Calculated properties

PET-OMat-S (machine-learned potential) predicts that Ag₂Mn₃Ru (Pm, No. 6) (remark: doubtful) has a bulk modulus B0 of 102 GPa.
PBEsol predicts that ordered Si₀.₅Sn₀.₅ (P6₃mc, No. 186) has a G_Hill of 38.18 GPa, an E_VRH of 94.96 GPa, an elastic modulus C11 of 117.1 GPa, an elastic modulus C12 of 39.01 GPa and an elastic modulus C13 of 28.68 GPa.
rev-vdW-DF2 predicts that Se₆SnTe₂Ti₃ (P3m1, No. 156) (4.5 GPa) has a density of states within about 0.4 eV of the Fermi energy of 0.473 states/eV per atom.
r2SCAN+rVV10 gives ordered Zr₀.₅Ti₀.₅Se₁.₅Te₀.₅ (Cm, No. 8) (3 GPa) a cell length a of 13.61 Å, a cell parameter along the b axis of 3.668 Å, a c-axis length of 6.368 Å, a crystallographic density Dx of 5.930 g cm⁻³, an average nearest-neighbor distance ⟨dNN⟩ of 2.605 Å and a minimum first-shell coordination distance d_min of Se of 2.541 Å.